Computed values

[r2SCAN] PtTh3H4O4 (P4/mmm), (001) surface: surface energy γ = 0.46 J/m2
[r2SCAN] orthorhombic Zn₂Lu₂O₅ (Pnma): net magnetization = 0.00 Bohr magnetons per atom
[an optimally tuned hybrid (PBE-based, with a spin-orbit correction)] chalcopyrite AgAlS2 (I-42d): calculated smallest vertical gap minus fundamental gap at the optimally tuned hybrid level = 0.02 eV
[r2SCAN] Ce3HfO8 (Pm-3m), (221) surface: surface energy γ = 1.00 J/m2
[r2SCAN+rVV10] Zn11Sn3Ge4Sb2Te10 (P3m1): density ρ = 5.65 g/cm3, energy above the lowest-energy combination of other phases = 27 meV per atom, cohesive energy of the solid = 2.85 eV atom⁻¹, total DOS at the Fermi energy = 0.08 per eV per atom
[r2SCAN+rVV10] (103)-oriented tetragonal ZnHgS₂ surface (I4̄2d): surface energy γ = 0.63 J/m2
[r2SCAN] orthorhombic Hf₃B (Pmc2₁): net magnetization = 0.00 Bohr magnetons per atom
[r2SCAN] Nb2Mn3Al (P63/mmc), (11-20) surface: surface energy γ = 2.27 J/m2
[r2SCAN] monoclinic AlCu₃O₆ (P2/m): formation energy per atom = -1.23 eV atom⁻¹
[r2SCAN+U] monoclinic TiRhCuAgO₄ (P2₁/c): formation energy per atom = -1.59 eV atom⁻¹
[PBEsol] hexagonal tungsten dinitride (P6̄m2): net magnetization = 0.00 Bohr magnetons per atom
[r2SCAN+rVV10] rhombohedral GaInMn₃As₄ (R3m): formation energy per atom = -0.29 eV atom⁻¹